First-principles data

formula & space group & system & theory & remark & C$_{Q}$(⁶¹Ni) [MHz] & η \\
\hline
wurtzite ZnO & P63mc & Ni on Zn's site, charge 0, spin 1, about Cs symmetry, nucleus: Ni with 4 O at 1.96 to 1.99 Å, part of the defect and with the most spin & HSE & not checked against measurements & -30.4 & 0.30 \\